First-principles data

1. dissociation of adsorbed HCOOH to adsorbed HCOO and H on Ir(111) with 3.1 preadsorbed acetylacetonate ligands per nm², 1.61 nm² cell, acac: acetylacetonate: optB88-vdW//rev-vdW-DF2 (remark: the same calculation in rev-vdW-DF2 missed its lab check on clean surfaces' barriers; the layer rearranges into a lower form than its reference; the layer has a lower arrangement that the search missed; counts from the reactant's rearranged layer; the top may be too high, as its layer is in a higher form than the reactant's; the search may have missed a lower arrangement of the layer) activation energy from the adsorbed reactant 0.89 eV
2. HCOOH(ads) → CHOH(ads) + O(ads) on Ru(0001) at a F precoverage of 11.8 nm⁻², 1.02 nm² cell: r2SCAN+rVV10//rev-vdW-DF2 (remark: the same calculation in rev-vdW-DF2 missed its lab check on clean surfaces' barriers) activation energy from the adsorbed reactant 1.57 eV, transition-state energy relative to the separately adsorbed products 0.57 eV, apparent activation energy relative to the gas-phase reactant 0.09 eV, change in transition-state energy from the clean surface, with both energies relative to the gas 0.56 eV
3. Rh(acac)(CO)2* = Rh(acac)(CO)* + CO* on Si-covered Rh(211), 4.5 Si per nm², 1.78 nm² cell, acac: acetylacetonate: optB88-vdW//rev-vdW-DF2 (remark: the same calculation in rev-vdW-DF2 missed its lab check on clean surfaces' barriers) activation energy from the adsorbed reactant 0.78 eV, apparent activation energy relative to the gas-phase reactant -2.66 eV